Simulation summary

reaction cyclo[CH(SiCl)CHCHCHCH]* → cyclo[CH(Si)CHCHCHCH]* + Cl* on Si-terminated NiSi₂(111); RPBE//rev-vdW-DF2 (remark: not checked against measurements); reaction energy at infinite separation of the adsorbed species: -0.09 eV
NH_ads → H_ads + N_ads step on Si-terminated TiSi₂(111) with the C54 structure; optB88-vdW//rev-vdW-DF2 (remark: not checked against measurements); reaction energy at infinite separation of the adsorbed species: -0.20 eV